Calculated properties

formula  system  functional  remark  result
hydrogenated amorphous silicon carbonitride (a-SiCN:H, 39 at.% H, Si36N22C28H54 cell)  reaction Si-C + HBr → Si-Br + H-C of one molecule with one Si-C bond, single typical site: bond length 1.87 Å, Si under attack with 1 N and 3 C neighbors, departing C with 2 H and 2 Si neighbors and angles to the bond of 105°, 113° and 117°  r2SCAN+rVV10  this method missed its lab check on reaction energies; the glass is a bond-switching model  Gibbs free energy of reaction at 25 °C with each gas at 1 bar 0.95 eV; Gibbs free energy of reaction at 400 °C with each gas at 1 bar 1.55 eV; Gibbs free energy of reaction at 900 °C with each gas at 1 bar 2.31 eV
the reaction CH3N* → CH3* + N* on Mo(111)  -  optB88-vdW//rev-vdW-DF2  not checked against measurements  surface reaction energy ΔE, each adsorbate in its own cell -0.63 eV
amorphous TiO2 with 4.1 OH per 100 Å² of surface  reaction C2H5O* + H2O → EtOH + OH* at a full inhibitor layer of ethanol (bound by EtOH + OH* → C2H5O* + H2O; 4.1 per nm²), 10 Pa gas pressure, 1.46 nm² cell  transition-state theory on rev-vdW-DF2//r2SCAN+rVV10  r2SCAN+rVV10 missed its lab check on layers' densities and losses; one patch of a glass that a learned potential made  E_a(from adsorbed state, 250 °C) in the Arrhenius rate law 0.69 eV; log10 k_fwd (k_fwd in s⁻¹, adsorbed reactant) at 250 °C 6.1; log k_b (base 10, backward reaction, s⁻¹) at 250 °C 11.1; log10 of the reaction probability per impingement at T = 250 °C -4.7
2H polytype of MoS2 (P63/mmc) with rhenium replacing 12.5% of the molybdenum (2.3×10²¹ dopant atoms per cm³)  bulk layered structure, periodically repeated neutral impurities, r2SCAN+rVV10 lattice of the pure host, spin-orbit coupling not included  HSE06 on r2SCAN+rVV10 geometries  this method missed its lab check  free-carrier optical mass for light polarised along c (rigid-band host, equal electron concentration) 1.24 m0; optical mass tensor component normal to c for undoped host bands rigidly filled to the same electron density 0.636 m0